- gas-phase reaction CHBr3 → CBr3 + H: r2SCAN-D4//PBE0-D3(BJ) bond dissociation enthalpy, ΔH_298 367.4 kJ/mol
- gas-phase reaction ZrBr(NMe2)3 → Zr(NMe2)3 + Br: ωB97M-V//PBE0-D3(BJ) (remark: not checked against measurements) bond dissociation enthalpy, ΔH_298 459.0 kJ/mol, G(products) − G(reactants) at 298 K and 1 bar 418 kJ/mol, G(products) − G(reactants) at 500 K and 1 bar 389 kJ/mol, G(products) − G(reactants) at 700 K and 1 bar 360 kJ/mol
- the gas-phase reaction TiH2 → TiH + H: r2SCAN-D4//PBE0-D3(BJ) (remark: not checked against measurements) bond dissociation enthalpy, ΔH_298 254.7 kJ/mol
- gas-phase reaction SnCl4(NH3) → SnCl4 + NH3: PBE0-D3(BJ) (remark: not checked against measurements) bond dissociation enthalpy, ΔH_298 62.2 kJ/mol, entropy change of the reaction at 298 K and 1 bar 133 J/(mol K)
- the gas-phase reaction V(tBu)Cl3 → VCl3 + tBu: ωB97M-V//PBE0-D3(BJ) (remark: unsure, as CCSD(T) disagrees) bond dissociation enthalpy, ΔH_298 150.6 kJ/mol, G(products) − G(reactants) at 298 K and 1 bar 93 kJ/mol, G(products) − G(reactants) at 500 K and 1 bar 54 kJ/mol, G(products) − G(reactants) at 700 K and 1 bar 16 kJ/mol
- gas-phase reaction Ni(CO)3(N2) → Ni(CO)2(N2) + CO: r2SCAN-D4//PBE0-D3(BJ) (remark: this method missed its lab check) bond dissociation enthalpy, ΔH_298 129.5 kJ/mol
- gas-phase reaction PbH2 → PbH + H: CCSD(T)//PBE0-D3(BJ) (remark: spin-orbit coupling is treated only roughly) bond dissociation enthalpy, ΔH_298 210.3 kJ/mol
- the gas-phase reaction RuF4 → RuF3 + F: PBE0-D3(BJ) (remark: not checked against measurements) bond dissociation enthalpy, ΔH_298 341.7 kJ/mol, entropy change of the reaction at 298 K and 1 bar 141 J/(mol K)
- gas-phase reaction NbO(OEt)3 → NbO(OEt)2 + OEt: ωB97M-V//PBE0-D3(BJ) (remark: not checked against measurements) bond dissociation enthalpy, ΔH_298 439.6 kJ/mol, G(products) − G(reactants) at 298 K and 1 bar 384 kJ/mol, G(products) − G(reactants) at 500 K and 1 bar 344 kJ/mol, G(products) − G(reactants) at 700 K and 1 bar 304 kJ/mol
- gas-phase reaction AuMe3(PF3) → AuMe3 + PF3: ωB97M(2)//PBE0-D3(BJ) (remark: this method missed its lab check) bond dissociation enthalpy, ΔH_298 114.2 kJ/mol
- gas-phase reaction HfF4(NMe3) → HfF4 + NMe3: ωB97M(2)//PBE0-D3(BJ) (remark: not checked against measurements) bond dissociation enthalpy, ΔH_298 122.1 kJ/mol
- gas-phase reaction Ir(MeCp)(chd) → Ir(MeCp) + chd, chd: 1,3-cyclohexadiene: PBE0-D3(BJ) (remark: not checked against measurements) bond dissociation enthalpy, ΔH_298 466.5 kJ/mol, entropy change of the reaction at 298 K and 1 bar 220 J/(mol K)
- gas-phase reaction Ge(hmds)2 → Ge(hmds) + hmds, hmds: bis(trimethylsilyl)amido: PBE0-D3(BJ) (remark: not checked against measurements) bond dissociation enthalpy, ΔH_298 338.8 kJ/mol, entropy change of the reaction at 298 K and 1 bar 249 J/(mol K)
- the gas-phase reaction ScCp2(OSiMe3) → ScCp2 + OSiMe3: CCSD(T)//PBE0-D3(BJ) (remark: not checked against measurements) bond dissociation enthalpy, ΔH_298 540.7 kJ/mol
- gas-phase reaction SbEt2 → SbEt + Et: ωB97M(2)//PBE0-D3(BJ) bond dissociation enthalpy, ΔH_298 214.7 kJ/mol
- gas-phase reaction Rh(thd)(cod) → Rh(thd) + cod, cod: 1,5-cyclooctadiene, thd: 2,2,6,6-tetramethyl-3,5-heptanedionato: r2SCAN-D4//PBE0-D3(BJ) (remark: not checked against measurements; the functionals disagree widely; a ground state's spin is unsure; the program warned about an electronic state) bond dissociation enthalpy, ΔH_298 400.2 kJ/mol
- the gas-phase reaction ScCp2(NiPr2) → ScCp2 + NiPr2: ωB97M-V//PBE0-D3(BJ) (remark: not checked against measurements) bond dissociation enthalpy, ΔH_298 296.9 kJ/mol, G(products) − G(reactants) at 298 K and 1 bar 229 kJ/mol, G(products) − G(reactants) at 500 K and 1 bar 183 kJ/mol, G(products) − G(reactants) at 700 K and 1 bar 138 kJ/mol
- gas-phase reaction GeH3(nPr) → GeH3 + nPr: r2SCAN-D4//PBE0-D3(BJ) bond dissociation enthalpy, ΔH_298 286.0 kJ/mol
- gas-phase reaction HfCl3(OH) → HfCl3 + OH: CCSD(T)//PBE0-D3(BJ) (remark: not checked against measurements) bond dissociation enthalpy, ΔH_298 561.6 kJ/mol
- gas-phase reaction WCl(OiPr)5 → WCl(OiPr)4 + OiPr: r2SCAN-D4//PBE0-D3(BJ) (remark: not checked against measurements) bond dissociation enthalpy, ΔH_298 333.7 kJ/mol
- gas-phase reaction Mg(acac)2(SMe2) → Mg(acac)2 + Me2S, acac: acetylacetonato: PBE0-D3(BJ) (remark: not checked against measurements) bond dissociation enthalpy, ΔH_298 35.4 kJ/mol, entropy change of the reaction at 298 K and 1 bar 147 J/(mol K)
- gas-phase reaction InMe → In + Me: r2SCAN-D4//PBE0-D3(BJ) (remark: not checked against measurements; spin-orbit coupling is treated only roughly) bond dissociation enthalpy, ΔH_298 199.5 kJ/mol
- gas-phase reaction Zr(NMe2)3(OH) → Zr(NMe2)2(OH) + NMe2: ωB97M(2)//PBE0-D3(BJ) (remark: not checked against measurements) bond dissociation enthalpy, ΔH_298 368.4 kJ/mol
- gas-phase reaction SbCl2(SMe) → SbCl2 + SMe: ωB97M(2)//PBE0-D3(BJ) (remark: not checked against measurements) bond dissociation enthalpy, ΔH_298 248.5 kJ/mol